First-principles data

[HSE] substitutional hafnium (Hf_Al) near the interface in an amorphous HfO₂-on-Al₂O₃ stack, both layers amorphous, 2.1 Å into the amorphous Al2O3 from interface 1, at a site bonded to 5 O (remark: one site in one model; one charge is only metastable; the glass itself may hold the carrier; this method missed its lab check): +1/0 CTL referenced to the VBM of amorphous HfO₂ = 5.40 eV, (+1/0) charge transition level below the CBM of amorphous HfO₂ = 0.15 eV, +1/0 CTL referenced to the VBM of amorphous Al₂O₃ = 5.47 eV, (+1/0) charge transition level below the CBM of amorphous Al₂O₃ = -0.04 eV
[HISS] substitutional silicon (Si_Hf) near the interface in an amorphous HfO₂-on-SiO₂ stack, both layers amorphous, 0.3 Å into the amorphous HfO2 from interface 2, at a site bonded to 7 O (remark: one site in one model; a metastable level in HSE06; not converged with the cell's size; the same calculation in HSE06 missed its lab check): -1/-2 CTL referenced to the VBM of amorphous HfO₂ = 5.32 eV